Calculated properties

harmonic transition-state theory on optB88-vdW//rev-vdW-DF2 run on reaction Ru(tmm)(CO)3* → Ru(CH2C(CH)CH2)(CO)3* + H* on Ru(0001) precovered with 7.5 NH per nm², 1.59 nm² cell, tmm: trimethylenemethane (remark: the same calculation in rev-vdW-DF2 missed its lab check on clean surfaces' barriers; may be too fast, as any rise to the separated fragments isn't counted) finished: log10 of the forward rate constant in s⁻¹ (200 °C) = 9.0, log10 of the forward rate constant in s⁻¹ (300 °C) = 9.7, log10 of the forward rate constant in s⁻¹ (400 °C) = 10.2, log10 of the reaction probability per collision from the gas (300 °C, if the layer doesn't block it) = 0.0
harmonic transition-state theory on optB88-vdW//rev-vdW-DF2 run on loss of one H from BHOC(CH₃)(CHC(CH₃)(O))* to form BOC(CH₃)(CHC(CH₃)(O))* and H* on molybdenum (110) (remark: the same calculation in rev-vdW-DF2 missed its lab check on barriers) finished: log10 of the forward rate constant in s⁻¹ (200 °C) = 10.7, log10 of the forward rate constant in s⁻¹ (300 °C) = 11.2, log10 of the forward rate constant in s⁻¹ (400 °C) = 11.6, log10 of the backward rate constant in s⁻¹ (300 °C, per site at unit coverages) = 11.0
harmonic transition-state theory on rev-vdW-DF2 run on Rh(CH₂CHCH₂)₃* → Rh(CH₂CHCH₂)₂* + CH₂CHCH₂* on Rh(111) precovered with 5.1 H atoms/nm², in-plane cell area 1.57 nm² (remark: this method missed its lab check on clean surfaces' barriers; only an estimate, as no saddle converged; may be too fast, as any rise to the separated fragments isn't counted) finished: log10 of the forward rate constant in s⁻¹ (200 °C) = 9.9, log10 of the forward rate constant in s⁻¹ (300 °C) = 10.5, log10 of the forward rate constant in s⁻¹ (400 °C) = 10.9
harmonic transition-state theory on RPBE//rev-vdW-DF2 run on bimolecular surface step from Al(N(CH₃)₂)3* + RuCl₂(CO)₃* to Al(N(CH₃)₂)3Cl* + RuCl(CO)₃* on RuAl(100) terminated by Al atoms (remark: close to its periodic image, so may depend on the cell's size; further bonds break past the saddle) finished: log10 of the forward rate constant in s⁻¹ (200 °C, per site at unit coverages) = -4.6, log10 of the forward rate constant in s⁻¹ (300 °C, per site at unit coverages) = -1.8, log10 of the forward rate constant in s⁻¹ (400 °C, per site at unit coverages) = 0.2, log10 of the backward rate constant in s⁻¹ (300 °C, per site at unit coverages) = -2.4
harmonic transition-state theory on r2SCAN+rVV10//rev-vdW-DF2 run on reaction Ir(CH₂CHCH₂)(CO)₂* → Ir(CO)₂* + CH₂CHCH₂* on Si-terminated IrSi(011) (axes b < a < c) (remark: the same calculation in rev-vdW-DF2 missed its lab check on barriers) finished: log10 of the forward rate constant in s⁻¹ (200 °C) = 11.6, log10 of the forward rate constant in s⁻¹ (300 °C) = 11.8, log10 of the forward rate constant in s⁻¹ (400 °C) = 12.0, log10 of the backward rate constant in s⁻¹ (300 °C, per site at unit coverages) = 3.4
harmonic transition-state theory on RPBE//rev-vdW-DF2 run on the reaction AlH(CH3)2* → AlH(CH3)* + CH3* on Al-terminated θ-CuAl2(001) precovered with 21.9 Cu per nm², 1.46 nm² cell (remark: the surface itself rearranges; the layer rearranges into a lower form than its reference; it may split as it lands; the layer has a lower arrangement that the search missed; counts from the reactant's rearranged layer; the top may be too high, as its layer is in a higher form than the reactant's; the layer is metastable) finished: log10 of the forward rate constant in s⁻¹ (200 °C) = 1.8, log10 of the forward rate constant in s⁻¹ (300 °C) = 3.9, log10 of the forward rate constant in s⁻¹ (400 °C) = 5.4
harmonic transition-state theory on rev-vdW-DF2 run on the reaction Al(CH3CH(CH3)O)Cl* → Al(CH3CH(CH3)O)* + Cl* on Al-terminated γ-TiAl(110) (remark: this method missed its lab check on barriers) finished: log10 of the forward rate constant in s⁻¹ (200 °C) = 4.3, log10 of the forward rate constant in s⁻¹ (300 °C) = 5.9, log10 of the forward rate constant in s⁻¹ (400 °C) = 7.0, log10 of the backward rate constant in s⁻¹ (300 °C, per site at unit coverages) = 12.2
harmonic transition-state theory on optB88-vdW//rev-vdW-DF2 run on H₂(ads) + Br(ads) → HBr(ads) + H(ads) on N/Ti-terminated TiN(100) (remark: the same calculation in rev-vdW-DF2 missed its lab check on barriers; freeing the products takes more than this barrier; a reactant or product has no intact minimum) finished: log10 of the forward rate constant in s⁻¹ (200 °C, per site at unit coverages) = -7.3, log10 of the forward rate constant in s⁻¹ (300 °C, per site at unit coverages) = -3.9, log10 of the forward rate constant in s⁻¹ (400 °C, per site at unit coverages) = -1.5
harmonic transition-state theory on rev-vdW-DF2 run on elementary step W(C₂H₅)F₂* + * → WF₂* + C₂H₅* on W(110) (remark: this method missed its lab check on barriers) finished: log10 of the forward rate constant in s⁻¹ (200 °C) = 7.4, log10 of the forward rate constant in s⁻¹ (300 °C) = 8.3, log10 of the forward rate constant in s⁻¹ (400 °C) = 9.0, log10 of the backward rate constant in s⁻¹ (300 °C, per site at unit coverages) = 5.3
harmonic transition-state theory on optB88-vdW//rev-vdW-DF2 run on elementary step CH₂C(O)CHCO* + * → CH₂C(CH)O* + CO* on Ni(111) (remark: the same calculation in rev-vdW-DF2 missed its lab check on barriers) finished: log10 of the forward rate constant in s⁻¹ (200 °C) = 7.3, log10 of the forward rate constant in s⁻¹ (300 °C) = 8.4, log10 of the forward rate constant in s⁻¹ (400 °C) = 9.2, log10 of the backward rate constant in s⁻¹ (300 °C, per site at unit coverages) = 3.5
harmonic transition-state theory on r2SCAN+rVV10//rev-vdW-DF2 run on the reaction CoO(tmeda)* → Co(tmeda)* + O* on Co(0001), tmeda: tetramethylethylenediamine (remark: the same calculation in rev-vdW-DF2 missed its lab check on barriers) finished: log10 of the forward rate constant in s⁻¹ (200 °C) = 10.8, log10 of the forward rate constant in s⁻¹ (300 °C) = 11.1, log10 of the forward rate constant in s⁻¹ (400 °C) = 11.3, log10 of the backward rate constant in s⁻¹ (300 °C, per site at unit coverages) = 12.8
harmonic transition-state theory on rev-vdW-DF2 run on Cp–SiCl₃ bond scission in adsorbed cyclo[CH(SiCl₃)CHCHCHCH] on Ni-terminated δ-Ni₂Si(100) (both fragments adsorbed, axes b < a < c) (remark: this method missed its lab check on barriers) finished: log10 of the forward rate constant in s⁻¹ (200 °C) = 1.8, log10 of the forward rate constant in s⁻¹ (300 °C) = 3.9, log10 of the forward rate constant in s⁻¹ (400 °C) = 5.4, log10 of the backward rate constant in s⁻¹ (300 °C, per site at unit coverages) = -3.8, log10 of the reaction probability per collision from the gas (300 °C) = 0.0